LaCuCmO4 (space group I4mm, no. 107) / r2SCAN meta-GGA / volume: 14 Å³ per atom